Task: estimate the r2SCAN+D3(BJ) result for Ge3H12GaN (R3m).
Answer: lowest zone-centre optic mode frequency (negative when imaginary) -57.81 cm^-1

Task: estimate the DFT (PBEsol) result for wurtzite beryllium selenide (+1.5% shear, axes [1-100] and [11-20]).
Answer: lowest zone-centre optic mode frequency (negative when imaginary) 93.93 cm^-1, lattice thermal conductivity (κxx + κyy + κzz)/3 at 300 K 88.37 W/m·K, phonon thermal conductivity perpendicular to the c-axis at 300 K 89.51 W/m·K, c-axis component of the lattice thermal conductivity tensor at 300 K 86.09 W/m·K and average κL at 300 K (isotopically pure) 199.9 W/m·K

Task: estimate the r2SCAN meta-GGA result for In3GaAl2N6 (P3m1, no. 156) (-2.4% (0001) biaxial strain).
Answer: lowest zone-centre optic mode frequency (negative when imaginary) 51.09 cm^-1

Q: What does HSE06 hybrid DFT give for Al3GaS4Se2 (Cm) (on the lattice of Al3InS4Se2)?
A: The lowest zone-centre optic mode frequency (negative when imaginary) is 55.72 cm^-1.

Q: What does rVV10 give for Ta3PtN (Pm-3m)?
A: The lowest zone-centre optic mode frequency (negative when imaginary) is 86.69 cm^-1.

Q: What does MACE-MPA-0+D3(BJ) (machine-learned potential) give for Zn5S2SeTe2 (R3m) (+0.5% uniaxial strain along [1-100])?
A: The lowest zone-centre optic mode frequency (negative when imaginary) is 26.49 cm^-1.

Task: estimate the r2SCAN meta-GGA result for Al3BN2As2 (P3m1) (on the lattice of Al3BN2P2).
Answer: lowest zone-centre optic mode frequency (negative when imaginary) 60.24 cm^-1

Q: What does r2SCAN meta-GGA give for PbSn (R-3m) (-3% uniaxial strain along [1-100])?
A: The lowest zone-centre optic mode frequency (negative when imaginary) is 20.06 cm^-1.

Task: estimate the r2SCAN meta-GGA result for ordered CdSn0.5Si0.5P2 (I-42m, no. 121) (with the lattice vectors of Cd2SnSiAs4).
Answer: lowest zone-centre optic mode frequency (negative when imaginary) 65.31 cm^-1

Q: What does HISS give for ZnIn2Se4 (zinc indium selenide) (P-42m, no. 111) (+2% (001) biaxial strain)?
A: The lowest zone-centre optic mode frequency (negative when imaginary) is 60.90 cm^-1.

Q: What does DFT (PBEsol) give for PbSnAs2 (I-42d, no. 122) (with the lattice vectors of CdSnAs2)?
A: The lowest zone-centre optic mode frequency (negative when imaginary) is -63.98 cm^-1.

Task: estimate the PET-OMAD-S (machine-learned potential) result for TaWGe (P4/nmm, no. 129).
Answer: lowest zone-centre optic mode frequency (negative when imaginary) 65.01 cm^-1

Task: estimate the HSE06 hybrid DFT result for V2PdSi2 (Immm) (on the lattice of Ti2PdSi2).
Answer: lowest zone-centre optic mode frequency (negative when imaginary) 103.4 cm^-1

Q: What does MACE-MPA-0 (machine-learned potential) give for Sc2RuPd (P4/mmm)?
A: The lowest zone-centre optic mode frequency (negative when imaginary) is 111.7 cm^-1.

Task: estimate the MACE-MPA-0 (machine-learned potential) result for Ta2ZrVN4 (P4mm, no. 99) (remark: not the ground state).
Answer: lowest zone-centre optic mode frequency (negative when imaginary) 75.16 cm^-1

Q: What does SevenNet-l3i5 (machine-learned potential) give for MgB2O4 (magnesium metaborate) (C2/c, no. 15)?
A: The lowest zone-centre optic mode frequency (negative when imaginary) is 216.5 cm^-1.

Task: estimate the EAM (force field) result for WCoCuAl (P4mm, no. 99) (remark: doubtful: it relaxed to a cell whose proportions differ from the given one's by over 8%).
Answer: lowest zone-centre optic mode frequency (negative when imaginary) 131.9 cm^-1

Q: What does r2SCAN+rVV10 give for SnGeBi2Te5 (R3m) (+2.4% uniaxial strain along [1-100], other dimensions held)?
A: The lowest zone-centre optic mode frequency (negative when imaginary) is 22.41 cm^-1.

Task: estimate the HSE06 hybrid DFT result for CdIn2SiN4 (I-42m, no. 121) (P = 10 GPa).
Answer: lowest zone-centre optic mode frequency (negative when imaginary) 125.7 cm^-1

Task: estimate the DFT (PBEsol) result for SrCaAuBi (F-43m, no. 216).
Answer: lowest zone-centre optic mode frequency (negative when imaginary) 37.79 cm^-1

Task: estimate the r2SCAN meta-GGA result for WPdPt (Cmcm, no. 63) (+3.6% (100) biaxial strain).
Answer: lowest zone-centre optic mode frequency (negative when imaginary) 68.56 cm^-1

Q: What does DFT (PBEsol) give for KInH2F4 (I422, no. 97)?
A: The lowest zone-centre optic mode frequency (negative when imaginary) is -45.39 cm^-1, the orientationally averaged electronic relative permittivity εr,∞ is 2.736, the n∞ (orientational average) is 1.654 and the extraordinary minus ordinary refractive index is 0.006.

Q: What does DFT (PBEsol) give for ordered CaTiSn0.5Si0.5O5 (C2, no. 5) (+1.5% (010) biaxial strain)?
A: The lowest zone-centre optic mode frequency (negative when imaginary) is -166.3 cm^-1.

Q: What does DFT (PBEsol) give for RbSnGaF6 (P1, no. 1)?
A: The lowest zone-centre optic mode frequency (negative when imaginary) is 51.32 cm^-1, the orientationally averaged electronic relative permittivity εr,∞ is 2.535 and the n∞ (orientational average) is 1.592.

Q: What does DFT-LDA give for LaAlGe (lanthanum aluminum germanide) (P-6m2, no. 187)?
A: The lowest zone-centre optic mode frequency (negative when imaginary) is 38.11 cm^-1.

Task: estimate the r2SCAN meta-GGA result for CaAg2Ge2 (I4/mmm, no. 139) (under uniaxial strain of -2% in the [110] direction).
Answer: lowest zone-centre optic mode frequency (negative when imaginary) 63.96 cm^-1

Q: What does HSE06 hybrid DFT give for Zn5HgO6 (C2/m, no. 12)?
A: The lowest zone-centre optic mode frequency (negative when imaginary) is 38.06 cm^-1.

Q: What does r2SCAN meta-GGA give for Sr6Bi3IBr2 (C2/m) (+3% biaxial strain in the (001) plane)?
A: The lowest zone-centre optic mode frequency (negative when imaginary) is 10.89 cm^-1.

Task: estimate the PET-OMat-S (machine-learned potential) result for Mg2CoZn2Cd (C2/m, no. 12).
Answer: lowest zone-centre optic mode frequency (negative when imaginary) 40.61 cm^-1

Task: estimate the DFT (PBEsol) result for CdRhNiPb (F-43m, no. 216).
Answer: lowest zone-centre optic mode frequency (negative when imaginary) 94.94 cm^-1

Task: estimate the DFT (PBEsol) result for GaAl2As3 (P3m1, no. 156) (+1% (10-10) biaxial strain).
Answer: lowest zone-centre optic mode frequency (negative when imaginary) 60.50 cm^-1, lattice thermal conductivity (κxx + κyy + κzz)/3 at 300 K 36.70 W/m·K, phonon thermal conductivity perpendicular to the c-axis at 300 K 39.77 W/m·K, c-axis component of the lattice thermal conductivity tensor at 300 K 30.55 W/m·K and average κL at 300 K (isotopically pure) 37.03 W/m·K

Q: What does HSEsol give for YTaAs (I4/mmm, no. 139)?
A: The lowest zone-centre optic mode frequency (negative when imaginary) is 125.0 cm^-1.